DFT results

IrCoGeSi (No. 4), (001) face, 4.7 Å slab by PBEsol -> N(E) within ~0.2 eV of E_F 0.445 states/eV per atom
GeSi₅N₈ (No. 166), neutral V_{Si} center (4-fold site), 28 atoms/cell by optB86b-vdW -> total magnetization of the cell 0.002 μB, largest on-site spin moment 0.001 μB
Mo₄Se₃STe₄, atomically thin sheet by rSCAN (remark: doubtful) -> ionisation energy 5.9 eV
Ga₃Al₂As₅ (No. 1), neutral V_{As} center (site 3 of 5), 30 atoms/cell by PBEsol -> average outward movement of the atoms coordinating the defect site -0.296 angstrom
GaAl₂ (No. 139) by LDA -> N(E) within ~0.2 eV of E_F 0.422 states/eV per atom
La₃LuO₆ (No. 8) by PBE -> calculated E_g^dir 3.946 eV
WMoN₂ (No. 156), (112̄0) face, 7.3 Å slab by PBEsol -> surface energy σ 1.6 J/m^2
LaLuB₁₂ (No. 225) by optB86b-vdW (remark: doubtful: it includes the strain energy of another functional's geometry) -> formation energy from the elements -0.4 eV atom⁻¹